## Ba3InO5 (I4/mcm)
HSE06 results
energy of formation: -2.02 eV/atom

## orthorhombic SnGe3 (Cmcm)
PET-MAD-S 1.6 (machine-learned potential) results
energy of formation: 0.03 eV/atom

## Zr4Te7Se (P3m1)
rVV10 results
energy of formation: -0.90 eV/atom

## monoclinic La6P2Se3S (C2)
BLYP results
remark: doubtful: it includes the strain energy of another functional's geometry
energy of formation: -2.01 eV/atom

## Sr2SSe (R-3m)
r2SCAN results
energy of formation: -2.42 eV/atom

## Mg2Zn3CdSe4Te2 (P1)
r²SCAN+D3(BJ) results
remark: doubtful: it includes the strain energy of another functional's geometry
energy of formation: -0.90 eV/atom

## In6P3As2Sb (Pmm2)
PET-MAD-S 1.6 (machine-learned potential) results
energy of formation: -0.33 eV/atom

## tetragonal Hf4RhAu (P4/mmm)
MS0 results
energy of formation: -0.61 eV/atom

## tetragonal Hf3ZrCN3 (P4/mmm)
HSE06 results
energy of formation: -1.62 eV/atom

## tetragonal Hf2Nb2CN3 (P4mm)
OFR2 results
remark: doubtful: it includes the strain energy of another functional's geometry
energy of formation: -1.48 eV/atom

## cubic MnCoPtAl (F-43m)
r²SCAN+rVV10 results
energy of formation: -0.73 eV/atom

## Sn4GeSe5 (I4)
PBEsol results
energy of formation: -0.40 eV/atom

## trigonal Cs2AgRhH6 (P-3m1)
PBEsol results
energy of formation: -0.29 eV/atom

## trigonal MgBeSbH (P3m1)
WC results
remark: doubtful: it includes the strain energy of another functional's geometry
energy of formation: -0.09 eV/atom

## YZnPO (R-3m)
r2SCAN results
energy of formation: -2.12 eV/atom

## tetragonal AgRh2Si (P4/mmm)
HSE06 results
remark: doubtful: it includes the strain energy of another functional's geometry
energy of formation: -0.61 eV/atom

## SrCa5Ge2O2 (I4/mmm)
HSE06 results
energy of formation: -1.56 eV/atom

## orthorhombic LaMg (Cmcm)
r2SCAN results
energy of formation: 0.06 eV/atom
lab value: LaMg (Pm-3m): formation enthalpy -24.3 kJ/mol (298 K)

## orthorhombic InAl3P3As (Pmm2)
PBEsol results
energy of formation: -0.44 eV/atom

## tetragonal Ti2TaWN2 (P4mm)
PBEsol results
energy of formation: -0.65 eV/atom

## rhombohedral HfTeH2 (R3m)
PBEsol results
energy of formation: -0.61 eV/atom

## rhombohedral RbTlPb2Cl6 (R3)
LAK results
remark: doubtful: it includes the strain energy of another functional's geometry
energy of formation: -1.67 eV/atom

## tetragonal Ag2ScGe (P4/mmm)
rVV10 results
energy of formation: -0.26 eV/atom

## trigonal ZrTi3S7Se (P3m1)
r²SCAN+rVV10 results
energy of formation: -1.61 eV/atom